Computed values

With TPSS, we obtain for B6N5As (Cm) (remark: doubtful: it includes the strain energy of another functional's geometry) an E$_f$ of -0.74 eV per atom.
In the lab, YN (cubic, Fm-3m) shows a formation enthalpy of -299.2 kJ/mol (298 K). Calculations on tetragonal YN (P4/nmm, No. 129) with DFT (PBEsol) yield an E$_f$ of -1.39 eV per atom.